gaseous Zn(MeCp)2 (name: bis(methylcyclopentadienyl)zinc) was studied in G0W0@ωB97X-D3(BJ)//ωB97X-D3(BJ) (remark: not checked against measurements), where its IE of occupied level 26, numbered from the top with degenerate levels merged equals 22.5 eV, its IE of occupied level 27, numbered from the top with degenerate levels merged equals 23.6 eV, its IE of occupied level 28, numbered from the top with degenerate levels merged equals 26.0 eV and its IE of occupied level 29, numbered from the top with degenerate levels merged equals 27.0 eV.